First-principles data

| Formula | System | Theory | Remark | Result |
|---|---|---|---|---|
| gas-phase dissociative ionization e⁻ + Ru(EtCp)Et → Ru(EtCp)⁺ + C2H5 + 2 e⁻ | - | r2SCAN-D4//ωB97X-D3(BJ) | not checked against measurements | thermochemical reaction threshold ΔE(0 K) 8.62 eV |
| polar orthorhombic ZrO<sub>2</sub> (space group 29) with cation-site Sr at 3.12% and compensating O vacancies on 1.56% of the O sublattice | (111) film, +3% biaxial strain, Zr<sub>31</sub>SrO<sub>63</sub> SQS cell, homogeneous polarization switching via the tetragonal phase | HSE06 on r2SCAN+rVV10 geometries | not checked against measurements; the tetragonal structure is distorted; the reversed state isn't stable | barrier to reach the tetragonal phase 9.4 meV per formula unit |